DFT results

Formula  System  Method  Remark  Result
amorphous SiOCN containing 11 atomic percent hydrogen (modeled as Si40O40N18C10H14)  reaction Si-N + HBr → Si-Br + H-N of one molecule with one Si-N bond, at one 1.69 Å bond picked for a low transition state, with the attacked Si bonded to 2 O and 2 N, and the leaving N to 1 H and 2 Si at angles of 117° and 135° to the bond, in the product  r2SCAN+rVV10  the glass is a bond-switching model; the attacked bond doesn't fully break  Bader charge on Si at the site of attack 3.09 e; q_Bader(leaving N) -1.64 e; AIM charge on the bromine atom from the reactant molecule -0.70 e; net Bader charge on the transferring H 0.42 e
Si22C22O33H66 supercell representing low-k OSG (SiCOH) with one terminal methyl per Si  reaction Si-CH3 + CH3OH → Si-OCH3 + CH4 of one molecule with one Si-CH3 bond, one low-TS site: 1.84 Å Si–C bond, target Si with 3 O and 1 C nearest neighbours, departing C with 3 H and 1 Si nearest neighbours at angles of 111°, 111° and 112° to the bond, prior to the molecule's approach  r2SCAN+rVV10  the glass is a bond-switching model  Bader charge on Si at the site of attack 3.14 e; q_Bader(leaving C) -0.73 e